First-principles data

slab model of the tetragonal HfO2 (110) surface (P42/nmc, free-standing, 4 cation layers), indexed on a 3.6 × 3.6 × 5.2 Å cell, bare, held to its symmetry / r²SCAN+rVV10 (remark: not checked against measurements; keeps its phase only while its symmetry is held) / surface stress component parallel to the 5.04 Å lattice vector (positive = tensile): 4.29 N/m / transverse surface stress (90° to the 5.04 Å cell axis, tensile > 0): 4.36 N/m / absolute shear surface stress along the 5.04 Å lattice vector: 0.02 N/m
free-standing (001) slab of polar orthorhombic (Pca21) Hf0.5Zr0.5O2 with 2 cation layers, polar axis c, Hf and Zr in alternate planes, with 1 × (OH⁻ added on the positive face and H⁺ added on the negative face) per 26 Å² cell / r²SCAN+rVV10 (remark: not checked against measurements; it may have no barrier to the lower form; only metastable) / surface stress component parallel to the 5.04 Å lattice vector (positive = tensile): 1.18 N/m / transverse surface stress (90° to the 5.04 Å cell axis, tensile > 0): -0.71 N/m / absolute shear surface stress along the 5.04 Å lattice vector: 2.50 N/m